DFT results

Formula; Symmetry; System; Theory; Maximum host-atom displacement [Å]
6H-ZnS; P63mc; neutral Zn interstitial, 36-atom cell; LDA; 0.124